Calculated properties

1. As38Se37Te25 glass: r2SCAN+rVV10 (remark: a learned potential made the glass) density 4.85 g/cc